Simulation summary

formula	space group	method	result
Ca2NiRh3Sn4	P-4m2	r2SCAN meta-GGA	unscreened free-carrier plasma energy ħω_p 4.07 eV; minimum unscreened plasma energy over polarizations 2.95 eV; lowest-energy plasmon 12.30 eV; quasi-static Q_LSPR (−ε1/ε2) at 633 nm 0.59; fraction of incident sunlight absorbed by an opaque specimen 35 %; light transmittance τv of a 10 nm layer 39 %
V3Cr2Ni	P4/mmm	r2SCAN meta-GGA	unscreened free-carrier plasma energy ħω_p 3.90 eV; minimum unscreened plasma energy over polarizations 3.37 eV; lowest-energy plasmon 12.78 eV; fraction of incident sunlight absorbed by an opaque specimen 41 %; light transmittance τv of a 10 nm layer 16 %; energy width ΔE of the hyperbolic window 0.00 eV
ZrMo2	P63/mmc	r2SCAN meta-GGA	unscreened free-carrier plasma energy ħω_p 4.30 eV; minimum unscreened plasma energy over polarizations 4.23 eV; lowest-energy plasmon 10.16 eV; quasi-static Q_LSPR (−ε1/ε2) at 633 nm 0.15; fraction of incident sunlight absorbed by an opaque specimen 36 %; light transmittance τv of a 10 nm layer 15 %
Hf2Si (dihafnium silicide)	Pnma	r2SCAN meta-GGA	unscreened free-carrier plasma energy ħω_p 3.25 eV; minimum unscreened plasma energy over polarizations 3.05 eV; lowest-energy plasmon 17.67 eV; fraction of incident sunlight absorbed by an opaque specimen 43 %; light transmittance τv of a 10 nm layer 19 %; energy width ΔE of the hyperbolic window 0.00 eV
ScZrRu	Cmcm	r2SCAN meta-GGA	unscreened free-carrier plasma energy ħω_p 4.01 eV; minimum unscreened plasma energy over polarizations 3.54 eV; lowest-energy plasmon 11.35 eV; fraction of incident sunlight absorbed by an opaque specimen 43 %; light transmittance τv of a 10 nm layer 20 %; energy width ΔE of the hyperbolic window 0.00 eV
ErPdGa	Pnma	r2SCAN meta-GGA	unscreened free-carrier plasma energy ħω_p 4.11 eV; minimum unscreened plasma energy over polarizations 3.26 eV; lowest-energy plasmon 13.87 eV; quasi-static Q_LSPR (−ε1/ε2) at 633 nm 0.46; fraction of incident sunlight absorbed by an opaque specimen 38 %; light transmittance τv of a 10 nm layer 36 %
Ca6Ag5Zn	Cmmm	r2SCAN meta-GGA	unscreened free-carrier plasma energy ħω_p 5.75 eV; minimum unscreened plasma energy over polarizations 5.67 eV; lowest-energy plasmon 10.23 eV; quasi-static Q_LSPR (−ε1/ε2) at 633 nm 0.85; fraction of incident sunlight absorbed by an opaque specimen 29 %; light transmittance τv of a 10 nm layer 52 %
BaPt2	P6/mmm	r2SCAN meta-GGA	unscreened free-carrier plasma energy ħω_p 1.15 eV; lowest-energy plasmon 8.37 eV; fraction of incident sunlight absorbed by an opaque specimen 54 %; light transmittance τv of a 10 nm layer 24 %; energy width ΔE of the hyperbolic window 0.00 eV; interband ε2 averaged over 800–2500 nm 8.7
ScAl3	P63/mmc	r2SCAN meta-GGA	unscreened free-carrier plasma energy ħω_p 4.99 eV; lowest-energy plasmon 15.49 eV; quasi-static Q_LSPR (−ε1/ε2) at 633 nm 0.05; fraction of incident sunlight absorbed by an opaque specimen 39 %; light transmittance τv of a 10 nm layer 16 %; energy width ΔE of the hyperbolic window 0.00 eV
Mg2Ag3Zn3	Pmmm	r2SCAN meta-GGA	unscreened free-carrier plasma energy ħω_p 8.22 eV; minimum unscreened plasma energy over polarizations 7.92 eV; lowest-energy plasmon 9.63 eV; quasi-static Q_LSPR (−ε1/ε2) at 633 nm 1.2; fraction of incident sunlight absorbed by an opaque specimen 19 %; light transmittance τv of a 10 nm layer 21 %
Y2PtB10	Pbam	r2SCAN meta-GGA	unscreened free-carrier plasma energy ħω_p 3.39 eV; minimum unscreened plasma energy over polarizations 2.75 eV; lowest-energy plasmon 19.23 eV; fraction of incident sunlight absorbed by an opaque specimen 54 %; light transmittance τv of a 10 nm layer 36 %; energy width ΔE of the hyperbolic window 0.00 eV
KSr2Nb3O9	P-3m1	r2SCAN meta-GGA	unscreened free-carrier plasma energy ħω_p 3.98 eV; minimum unscreened plasma energy over polarizations 3.90 eV; lowest-energy plasmon 2.02 eV; spectral width of the transmission window above the plasmon 2.47 eV; quasi-static Q_LSPR (−ε1/ε2) at 633 nm 1.3; fraction of incident sunlight absorbed by an opaque specimen 42 %